Computed values

Crystal  Space group  Case  Functional  Remark  Result  measured
vanadium  Im-3m, no. 229  -  r²SCAN  run without spin, though r2SCAN would give the crystal moments  lattice parameter a 2.986 Å  a = 3.026 Å
clean Si(001)-2×1  -  band of the Si-Si stretch of SiH2 bonded to C and Si (mixed with the motion of the slab's own bonds; one mode per cell) at the reacting site after the step SiH3CH3(g) → SiH2CH3* + H* (at the two atoms of one dimer (bare Si and bare Si)), 2.4 nm² cell  rev-vdW-DF2  the product may have lower forms  ν̃_harm 450 cm^-1  -
amorphous InGaZnO4 (a-InGaZnO4)  -  In atom (bonded to 6 O; 2.70 Å from the defect) at interstitial H (charge +1; as a hydroxyl; nearest metals Zn at 2.2 Å, Ga at 2.4 Å, In at 2.7 Å, Ga at 2.8 Å and In at 2.9 Å)  HSE06 on r²SCAN geometries  such values missed their lab check, which had only other elements; a learned potential made the glass  quadrupole coupling constant C_Q of ¹¹⁵In 191 MHz  -
unimolecular decomposition of the free BeF2 cation to F + BeF⁺  -  -  ωB97M-V//ωB97X-D3(BJ)  not checked against measurements; unsure, as CCSD(T) disagrees  dissociation energy D_0 1.36 eV  -
gaseous Co(CO)(NO)(N2)  -  name: carbonyl(dinitrogen)(nitrosyl)cobalt  PBE0-D3(BJ)//ωB97X-D3(BJ)  not checked against measurements  IE_ad 7.33 eV; electron affinity at the fixed neutral geometry 1.07 eV  -
amorphous In2O3 (a-In2O3)  -  O atom (bonded to 4 In; 3.20 Å from the defect) at an O vacancy (charge 0; the missing O was bonded to 3 In; nearest metals In at 1.5 Å, In at 2.0 Å, In at 2.3 Å, In at 3.4 Å and In at 3.6 Å)  HSE06 on r²SCAN geometries  such values missed their lab check; a learned potential made the glass; it may ionize in a larger cell  ¹⁷O quadrupole coupling constant (C_Q) 1.40 MHz  -
vapor-phase ligand metathesis of In(CH3)3 with BCl3 giving In(CH3)2Cl and BCl2CH3  -  -  ωB97X-D3(BJ)  -  entropy change from separated reactants to the transition state on the singlet potential energy surface at 298 K and 1 bar -182.3 J/(mol K); ZPE(TS) − ΣZPE(isolated reactants) for the singlet path 5.5 kJ/mol  -
Al(111) with 3.6 I per nm² on its terrace  -  etch step *AlI + *I → AlI2(g) (the Al is an adatom, and takes I from the terrace), 1.10 nm² cell  r²SCAN+rVV10  not checked against measurements; another form of the site takes a further ligand with no barrier; the saddle may be that of another motion  E_act 0.02 eV  -
wurtzite GaN with Zn on 16.7% of the cation sites and Ti on 16.7% of the cation sites  -  (0001) film at +2% biaxial strain, one quasi-random Ga32Zn8Ti8N48 cell, single domain  PBEsol  the same calculation in r2SCAN+rVV10 missed its lab check  effective piezoelectric coefficient d33,f of a clamped film along the film normal 5.35 pm/V  -
gaseous RhF(CO)2  -  name: dicarbonylfluororhodium  binary-encounter-Bethe (BEB) theory on Hartree-Fock orbitals with an ωB97M-V threshold  not checked against measurements; Hartree-Fock's electronic state may differ from DFT's  σ_ion (total, electron impact, 10 eV) 0.0339 Å²; σ_ion (total, electron impact, 12 eV) 0.230 Å²; σ_ion (total, electron impact, 15 eV) 0.865 Å²; σ_ion (total, electron impact, 20 eV) 2.40 Å²; σ_ion (total, electron impact, 30 eV) 5.68 Å²; σ_ion (total, electron impact, 50 eV) 8.98 Å²  -
titanium mononitride  Fm-3m, no. 225  unsupported (111) film with a thickness of 1.83 nm, made, 15-atomic-layer slab with two Ti-terminated surfaces  PBEsol on rescaled r²SCAN geometries  -  electronic density of states at the Fermi energy, N(E_F) 0.417 states/(eV atom)  -
a-In–Ga–Zn–O with cation ratio In:Ga:Zn = 2:1:1  -  In atom (bonded to 6 O at 2.10 to 2.35 Å), sample 5, generated by quenching, no defect introduced  LAK on r²SCAN geometries  such values missed their lab check, which had only other elements; a learned potential made the glass; the sign means little, as η is near 1  quadrupole coupling constant C_Q of ¹¹⁵In 206 MHz  -
amorphous In-Ga-Zn oxide (In:Ga:Zn = 2:1:2)  -  O atom (neighbours Ga at 1.87 Å (which has 4 O), Ga at 1.98 Å (5 O), Zn at 2.05 Å (5 O)), defect-free, quenched sample 2, 1 eV broadening, energy scale calibrated to ZnO's measured peak  r²SCAN with a full core hole  such values missed their lab check; a learned potential made the glass  oxygen K-edge XAS onset (0.25 Mb cross-section threshold) 532.28 eV; intensity-weighted mean energy of the O K-edge absorption (528–548 eV) 538.46 eV; photon energy of the 1st of 3 absorption maxima at the oxygen K edge 534.5 eV; energy of the 2nd of 3 peaks in the O K-edge XANES 537.4 eV; O K-edge photoabsorption peak location (no. 3 of 3) 542.4 eV  -
reaction Ru(tmm)(CO)3(g) → Ru(s) + 2 C2H2(g) + 3 CO(g) + H2(g)  -  tmm: trimethylenemethane  CCSD(T) with measured sublimation enthalpies  -  ΔH_rxn(298 K) 5.39 eV  -
self-trapped hole center in the peroxide configuration (q = +2) in amorphous In-Ga-Zn oxide (3:1:1 cation ratio)  -  within a few Å of an O site at E_V, initially d(O–Zn) = 1.87 Å, d(O–Ga) = 1.92 Å and d(O–In) = 2.03 Å  HSE06 (relaxed in HSE06)  a learned potential made the glass; not checked against measurements, and a related check on crystals missed; one site in one model  correlation energy U -0.23 eV  -
[CeF(H2O)7]³⁺ dissolved in water  -  tetragonal antiprism in the singlet state  ωB97M-V/SMD//B3LYP-D4 with no outer waters  -  WBI(Ce–F) 1.11; WBI_min(Ce–OH2) 0.41; maximum cerium–water bond order (Wiberg) 0.44  -
the aqueous conversion of [Zn(C7H5O2)(H2O)5]⁺ (octahedral, singlet, ligand bound by 1 carboxyl O) to [Zn(C7H5O2)(H2O)3]⁺ (trigonal bipyramidal, singlet, ligand bound by 2 carboxyl O)  -  balanced by liquid water; ligand, in any protonation state: benzoate  LC-ωPBE-D3(BJ)/SMD//B3LYP-D4 with no outer waters  not checked against measurements  standard Gibbs free energy change at 25 °C -1.3 kJ/mol  -
reaction SiOCl2(g) + e⁻ → SiOCl⁻(g) + Cl(g)  -  -  B2GP-PLYP-D3(BJ)//ωB97X-D3(BJ)  not checked against measurements  0 K thermochemical limit for the reaction 1.17 eV  -
As in place of one Ni atom 0.7 Å below the Ni-terminated δ-Ni2Si(100) surface  -  axes b < a < c, As relaxes off the site  r²SCAN+rVV10 on rescaled rev-vdW-DF2 geometries  the same calculation in rev-vdW-DF2 missed its lab check on pure metals; reference state: a host atom moved far off its site  ΔE_seg (this site minus the equivalent site at 3.8 Å depth) -1.80 eV  -
Ta-doped 2H-MoSe2 monolayer (free-standing) with Ta replacing Mo and a neighbouring adsorbed H atom  -  -  r²SCAN+rVV10  the same atoms are lower as another defect; not checked against measurements  formation energy when neutral (from bcc Ta, H2 gas and bcc Mo) 0.19 eV  -
r-TiO2 (rutile phase)  -  (110) film at +0.5% biaxial strain, space group Imma, the ideal rutile cell's axes a ≤ b  PBEsol on r²SCAN+rVV10 geometries  this method missed its lab check; its symmetry isn't settled  ε_∞ along a 7.33; ε_∞ along b 7.33; c-axis electronic dielectric constant 8.81  -
a-In–Ga–Zn–O with cation ratio In:Ga:Zn = 3:1:2  -  In atom (bonded to 6 O; 3.08 Å from the defect) at interstitial H (charge -1; as H on metal; nearest metals In at 1.8 Å, Ga at 2.2 Å, Zn at 2.3 Å, In at 3.1 Å and In at 3.3 Å)  r²SCAN  such values missed their lab check, which had only other elements; a learned potential made the glass; usually not the lowest form at this charge; the sign means little, as η is near 1  quadrupole coupling constant C_Q of ¹¹⁵In 302 MHz; η (EFG) 0.90  -
dysprosium-doped wurtzite GaN (25% of cation sites)  -  zero pressure, single Ga36Dy12N48 SQS realization, uniform (no nucleation or domain walls) switching through the layered hexagonal structure  LDA  the same calculation in r2SCAN+rVV10 missed its lab check; real films switch at far lower fields  E_c,int from the path's maximum slope, forward direction 27.8 MV/cm; intrinsic coercive field from the maximum slope of the switching path, backward 26.3 MV/cm  -
a (111) superlattice of perovskite SrTiO3 and BaTiO3  -  1 and 1 cation planes in turn, stress-free, space group R3m, pseudocubic axes a ≤ b ≤ c  PBEsol  the same calculation in PBEsol on the r2SCAN+rVV10 structure missed its lab check  ε_∞ along a 6.11; ε_∞ along b 6.11; c-axis electronic dielectric constant 6.11  -
abstraction reaction WCl6 + CH3 → WCl5 + CH3Cl in the gas phase  -  -  transition-state theory with Eckart tunneling on PBE0-D3(BJ)//ωB97X-D3(BJ)  not checked against measurements; overstated, as the saddle lies below the reactants; strong spin-orbit coupling is left out  log10(k_∞/cm³ molecule⁻¹ s⁻¹) at 100 °C -10.3; log10(k_∞/cm³ molecule⁻¹ s⁻¹) at 200 °C -10.4; log10(k_∞/cm³ molecule⁻¹ s⁻¹) at 300 °C -10.5; log10(k_∞/cm³ molecule⁻¹ s⁻¹) at 400 °C -10.6  -
an O vacancy with added F near the interface of Si4O5N2 on Si(001)  -  0.3 Å into the amorphous Si4O5N2 from interface 1  HISS  one site in one model; the same calculation in HSE06 missed its lab check  Fermi energy relative to the Si VBM at which charge states 0 and -1 are equally stable 1.21 eV  -
polar orthorhombic (Pca21) Hf0.5Zr0.5O2 with Ti on 6.25% of the cation sites  -  clamped to the polar phase's (001) plane at +1% biaxial strain, in its own lowest orientation, one quasi-random Hf15Zr15Ti2O64 cell  r²SCAN+rVV10  -  O effective coordination number 3.3; average first-shell bond length of O 2.127 Å  -
bilayer of a-ZrO2 on top of a-Al2O3  -  O atom (bonded to 3 Al at 1.73 to 2.00 Å; 4.0 Å from the defect's centre; 2.6 Å into the amorphous Al2O3 from the interface) at interstitial H (charge -1; 0.3 Å into the amorphous ZrO2 from the interface) in a stack  HSE06  one small model of the interface  ground-state intrinsic atomic orbital (IAO) charge on the oxygen atom -0.91 e  -
4H-silicon carbide  -  fluorine atom occupying a carbon lattice site (FC), quasi-cubic (k) C site, total magnetic moment 0 μB for q = +3 and 1 μB for q = +2, metastable configuration for q = +3  DD-r²SCAN  one charge is never the lowest (negative U); such barriers missed their lab check, and real ones can be far lower  classical activation energy for hole capture at charge +2, from the CC diagram 0.11 eV; Marcus activation energy for hole capture by the defect in charge state +2 0.18 eV  -
a-In–Ga–Zn–O with cation ratio In:Ga:Zn = 2:2:1  -  O atom (bonded to 2 In and 1 Ga; 2.88 Å from the defect) at interstitial H (charge +1; as a hydroxyl; nearest metals Ga at 2.4 Å, In at 2.5 Å, Ga at 2.7 Å, Ga at 2.8 Å and In at 3.2 Å)  LAK on r²SCAN geometries  such values missed their lab check; a learned potential made the glass  ¹⁷O quadrupole coupling constant (C_Q) 4.96 MHz  -
gas-phase reaction GaCl2 → GaCl + Cl  -  -  r²SCAN-D4//PBE0-D3(BJ)  not checked against measurements  bond dissociation enthalpy (BDE) at 298 K 218.3 kJ/mol  -
gas-phase dissociative ionization e⁻ + Ge(NMe2) → Ge + NMe2⁺ + 2 e⁻  -  -  ωB97M-V//ωB97X-D3(BJ)  not checked against measurements; an atom's spin-orbit lowering may be too small; a ground state's spin is unsure; the ion is taken intact, though it has a lower isomer  0 K thermochemical limit for the reaction 11.95 eV  -